r2SCAN + T-matrix and Boltzmann transport run on 3C-SiC (F-43m), Y on Si's site, charge -1, no free-carrier scattering, 1e20 defects/cm³ (remark: this method missed its lab check on dopants that give free carriers; the defect's scattering is probably a little low; may not be converged in the phonon mesh) finished: phonon thermal conductivity degradation (T = 300 K) = 60 %, additional thermal resistivity at 300 K = 3.0 m K/kW
r2SCAN + T-matrix and Boltzmann transport run on diamond cubic silicon (Fd-3m, cubic), O substitutional, neutral, O relaxed off the site, like an interstitial beside a vacancy, 1e20 defects/cm³ (remark: this method missed its lab check) finished: phonon thermal conductivity degradation (T = 300 K) = 69 %, additional thermal resistivity at 300 K = 13 m K/kW
PBEsol (partly with r2SCAN force constants) + T-matrix and Boltzmann transport run on C (Fd-3m), Gd on C's site, charge -1, no free-carrier scattering, 1e20 defects/cm³ (remark: the same calculation in r2SCAN missed its lab check on dopants that give free carriers; from a small supercell, whose images affect the defect strongly) finished: phonon thermal conductivity degradation (T = 300 K) = 85 %, additional thermal resistivity at 300 K = 2.4 m K/kW
PBEsol (partly with r2SCAN force constants) + T-matrix and Boltzmann transport run on 2H-aluminum nitride, Mo substituting for Al, charge +1, 2 unpaired electrons, no free-carrier scattering, 1e20 defects/cm³, averaged over directions (remark: the same calculation in r2SCAN missed its lab check on dopants that give free carriers; the defect's scattering is probably a little low; leaves out scattering by the defect's spin or reorientation) finished: phonon thermal conductivity degradation (T = 300 K) = 61 %, additional thermal resistivity at 300 K = 5.1 m K/kW
r2SCAN + T-matrix and Boltzmann transport run on cubic indium(III) phosphide (F-43m, cubic), Nb substituting for In, charge +2, no free-carrier scattering, 1e20 defects/cm³ (remark: this method missed its lab check on dopants that give free carriers; the defect's scattering is probably a little low) finished: phonon thermal conductivity degradation (T = 300 K) = 61 %, additional thermal resistivity at 300 K = 25 m K/kW
HSE06 (partly with r2SCAN force constants) + T-matrix and Boltzmann transport run on α-aluminum oxide (R-3c, rhombohedral), Fe substituting for Al, charge +2, 3 unpaired electrons, no free-carrier scattering, 1e20 defects/cm³, averaged over directions (remark: the same calculation in r2SCAN missed its lab check on dopants that give free carriers; the defect's scattering is probably a little low; leaves out scattering by the defect's spin or reorientation) finished: phonon thermal conductivity degradation (T = 300 K) = 14 %, additional thermal resistivity at 300 K = 4.5 m K/kW
PBEsol (partly with r2SCAN force constants) + T-matrix and Boltzmann transport run on wurtzite gallium(III) nitride (P63mc, hexagonal), As substituting for N, neutral, 1e20 defects/cm³, averaged over directions (remark: the same calculation in r2SCAN missed its lab check) finished: phonon thermal conductivity degradation (T = 300 K) = 48 %, additional thermal resistivity at 300 K = 4.1 m K/kW
PBEsol (partly with r2SCAN force constants) + T-matrix and Boltzmann transport run on BN (F-43m), Ti on B's site, charge +1, no free-carrier scattering, 1e20 defects/cm³ (remark: the same calculation in r2SCAN missed its lab check on dopants that give free carriers; the defect's scattering is probably a little low; from a small supercell, whose images affect the defect strongly) finished: phonon thermal conductivity degradation (T = 300 K) = 62 %, additional thermal resistivity at 300 K = 1.9 m K/kW
r2SCAN + T-matrix and Boltzmann transport run on beta-silicon nitride (P63/m, hexagonal), H interstitial defect, charge +1, no free-carrier scattering, 1e20 defects/cm³, averaged over directions (remark: this method missed its lab check on dopants that give free carriers; the defect's scattering is probably a little low; this method makes the pure crystal's conductivity far too high; a defect's relative effect may be much too large) finished: phonon thermal conductivity degradation (T = 300 K) = 14 %
HSE06 (partly with r2SCAN force constants) + T-matrix and Boltzmann transport run on bixbyite indium(III) oxide, Mg substituting for In, C2-symmetric In site, charge +1, no free-carrier scattering, 1e20 defects/cm³ (remark: the same calculation in r2SCAN missed its lab check on dopants that give free carriers; the defect's scattering is probably a little low) finished: phonon thermal conductivity degradation (T = 300 K) = 13 %, additional thermal resistivity at 300 K = 11 m K/kW
r2SCAN + T-matrix and Boltzmann transport run on indium gallium zinc oxide (R3m, rhombohedral), Li substituting for Zn, ordered model, charge -1, no free-carrier scattering, 1e20 defects/cm³, averaged over directions (remark: this method missed its lab check on dopants that give free carriers; the defect's scattering is probably a little low; the real, disordered material conducts heat much less well; probably a little high, from the phonon mesh) finished: phonon thermal conductivity degradation (T = 300 K) = 10 %, additional thermal resistivity at 300 K = 4.5 m K/kW
HSE06 (partly with r2SCAN force constants) + T-matrix and Boltzmann transport run on wurtzite zinc(II) oxide (P63mc, hexagonal), Si substituting for Zn, charge +2, no free-carrier scattering, 1e20 defects/cm³, averaged over directions (remark: the same calculation in r2SCAN missed its lab check on dopants that give free carriers; the defect's scattering is probably a little low) finished: phonon thermal conductivity degradation (T = 300 K) = 30 %, additional thermal resistivity at 300 K = 7.9 m K/kW
r2SCAN + T-matrix and Boltzmann transport run on beta-gallium(III) oxide (C2/m, monoclinic), Ge substituting for Ga, tetrahedral Ga site, charge +1, no free-carrier scattering, 1e20 defects/cm³, averaged over directions (remark: this method missed its lab check on dopants that give free carriers; the defect's scattering is probably a little low; probably a little high, from the phonon mesh) finished: phonon thermal conductivity degradation (T = 300 K) = 3.2 %, additional thermal resistivity at 300 K = 1.8 m K/kW
r2SCAN + T-matrix and Boltzmann transport run on diamond-cubic germanium, Cr substitutional, charge -1, 3 unpaired electrons, no free-carrier scattering, 1e20 defects/cm³ (remark: this method missed its lab check on dopants that give free carriers; leaves out scattering by the defect's spin or reorientation) finished: phonon thermal conductivity degradation (T = 300 K) = 62 %, additional thermal resistivity at 300 K = 27 m K/kW
r2SCAN + T-matrix and Boltzmann transport run on ZB gallium(III) arsenide, Ru substituting for Ga, charge +1, no free-carrier scattering, 1e20 defects/cm³ (remark: this method missed its lab check on dopants that give free carriers; the defect's scattering is probably a little low) finished: phonon thermal conductivity degradation (T = 300 K) = 16 %, additional thermal resistivity at 300 K = 4.4 m K/kW
HSE06 (partly with r2SCAN force constants) + T-matrix and Boltzmann transport run on magnesia (Fm-3m, cubic), Ba substituting for Mg, neutral, 1e20 defects/cm³ (remark: the same calculation in r2SCAN missed its lab check) finished: phonon thermal conductivity degradation (T = 300 K) = 38 %, additional thermal resistivity at 300 K = 11 m K/kW